When Ni2CoHfSi4 in Pm (uniaxially strained by +2% along [100]) is calculated with DFT (PBEsol), the D(E) averaged from about 0.2 eV below to about 0.2 eV above EF is 0.416 states/eV per atom, the strain energy Es is 1.496 meV per atom and the uniaxial stress (tension positive) is 2.113 GPa.

We ran DFT (PBE) on Si4GeSn3 in P2 ([001], [010] shear strain component = +0.75%) and found that its D(E) averaged from about 0.2 eV below to about 0.2 eV above EF is 0.031 states/eV per atom.

When Ti3ZrSi2Ge2 in Pm ((001) biaxial strain, ε = -1%) is calculated with revPBE, the D(E) averaged from about 0.2 eV below to about 0.2 eV above EF is 0.388 states/eV per atom.

We ran r2SCAN meta-GGA on ZnLa in Pm-3m and found that its D(E) averaged from about 0.2 eV below to about 0.2 eV above EF is 1.001 states/eV per atom and its average vF is 4.143 10⁵ m/s.